DFT results

Formula; Symmetry; System; Functional; Remark; Defect formation energy [eV]
SrAu2O4; I4_1/a, No. 88; neutral V_{Sr} defect, supercell size: 28 atoms, reference: pure elements; SevenNet-0 (machine-learned potential); -; 8.18
ordered HfS1.5Se0.5; P3m1, No. 156; neutral V_{Se} defect, supercell size: 24 atoms, reference: pure elements; MACE-MPA-0+D3(BJ) (machine-learned potential); -; 3.14
ordered In0.5Al0.5N; Pmn2_1, No. 31; neutral In_{i} defect, supercell size: 32 atoms, reference: pure elements; DFT (LDA); -; 7.68
LaZnPO; Pmmn; neutral O interstitial, under +0.5% of biaxial strain in the (100) plane (on the ordered crystal's own axes), 32-atom cell, from the pure elements; DFT-PBE; -; -1.90
Al2PSb; R3m; neutral P-on-Al antisite (next to 3 P and 1 Sb), 28-atom cell, from the pure elements; DFT-PBE; doubtful: it includes the strain energy of another functional's geometry; 2.37
chalcopyrite magnesium silicon nitride; -; neutral V_{N} defect, supercell size: 32 atoms, reference: pure elements; DFT-PBEsol; doubtful; 5.30
Ru3IrO8; C2/m, No. 12; neutral V_{O} defect (site 3 of 3), supercell size: 24 atoms, reference: pure elements; DFT-PBE; doubtful: it includes the strain energy of another functional's geometry; 3.54
Mg2CdHgTe4; Pm; neutral Te-on-Hg antisite, 32-atom cell, from the pure elements; PET-OMat-S (machine-learned potential); -; 1.47